Computed values

Task: estimate the PBEsol ΔSCF on r²SCAN+rVV10 geometries result for a surface Mo atom (bonded to 10 Mo, and to 2 C and O of the adsorbate; 0.1 Å above the adsorbate-free surface's top heavy atom) beside intact adsorbed 2,2,6,6-tetramethyl-3,5-heptanedione (enol) on bare Mo(110) (coverage 0.65 per nm²) (remark: its lab check passed, but had no case like this).
Answer: binding energy of the Mo 3d5/2 photoemission line (zero at the Fermi level, calibrated using one measured line) 227.75 eV and EB(Mo 3d5/2) − EB(substrate Mo 3d5/2) -0.15 eV

Task: estimate the HSE06 ΔSCF on r²SCAN+rVV10 geometries result for a Mo atom (bonded to 6 F, and to O of the surface) of intact adsorbed MoF6 on hydroxylated β-Ga2O3(010), with 5.8 terminal OH and 5.8 bridging OH per nm² (coverage 0.73 per nm²) (remark: its lab check passed, but had no case like this; its calibration, in a metal, may not carry over; at best metastable, as a reacted form is lower; a bond of the surface opens; less sure, as electrons probably drifted into a level that the hole pulls down; functionals disagree widely; less sure for a transition metal in a compound).
Answer: Mo 3d5/2 core-level binding energy (CLBE, from the surface's pre-adsorption vacuum level, aligned to one measured peak) 241.22 eV